Computed values

r²SCAN with HSE06 band edges run on dysprosium oxide (Ia-3), Br_O center, optimal growth conditions for doping, Br at -3.24 eV and O at -6.32 eV on a chemical-potential scale where the pure elements are 0 (remark: not converged with the cell's size; the guest's 4f shell is frozen; not checked against measurements) finished: E_f(q = +1, EF = E_VBM) = -1.82 eV, E_f(q = -1, EF = E_VBM) = 8.37 eV, defect formation energy with EF halfway between the VBM and CBM = 0.91 eV